First-principles data

Pd_Ge in argutite (GeO₂) was studied in DFT-r2SCAN (remark: the spin is unsure), where its unpaired electrons (charge 0) equals 0.0, its unpaired electrons (charge -1) equals 1 and its local moment on the Pd atom (charge -1, in its PAW sphere) equals 0.64 μB.

Mn_In in Al₇InN₈ (Cm, no. 8) (ordered phase of the alloy) was studied in DFT-r2SCAN, where its unpaired electrons (charge +2) equals 2, its unpaired electrons (charge +1) equals 3, its unpaired electrons (charge 0) equals 4, its unpaired electrons (charge -1) equals 5, its local moment on the Mn atom (charge +2, in its PAW sphere) equals 1.98 μB and its local moment on the Mn atom (charge +1, in its PAW sphere) equals 2.81 μB.

Within r2SCAN+rVV10, interstitial Co in 2H-MoTe2 (P63/mmc) (remark: a lower state may be missing) is found to have a unpaired electrons (charge 0) of 1, a unpaired electrons (charge -1) of 0.0 and a local moment on the Co atom (charge 0, in its PAW sphere) of 0.78 μB.

Within DFT-r2SCAN, Nb_Sr in cubic TiSrO₃ (remark: the spin is unsure) is found to have a unpaired electrons (charge +3) of 0.0, a unpaired electrons (charge +2) of 1 and a local moment on the Nb atom (charge +2, in its PAW sphere) of 0.73 μB.

Within DFT-r2SCAN, Cd on Al's site in GaAl3P4 (P-43m) (an ordered alloy) is found to have a unpaired electrons (charge 0) of 1, a unpaired electrons (charge -1) of 0.0 and a local moment on the Cd atom (charge 0, in its PAW sphere) of 0.05 μB.